Computed values

1. Ba2ZnF6 [P-3m1], +1.5% axial strain along [0001] at fixed cross-section: HISS calculated VBM–CBM gap 9.3 eV
2. Ba2ZnSbO6 [Fm-3m], on the lattice of Ba2MgSbO6: WC calculated VBM–CBM gap 0.0 eV